First-principles data

At the r2SCAN+rVV10 level, Al_6 supported on the 0.25 ML (2×2) phase of hcp-bound O on Ru(0001) (adsorption only, no surface reaction) (remark: this method missed its lab check; a larger cell may hold a lower, longer shape; rests on an intact structure that is metastable against reacting with the surface; the slab's magnetism may be an artefact) shows an energy of the heaped or upright form less the flat-lying form of 1.10 eV.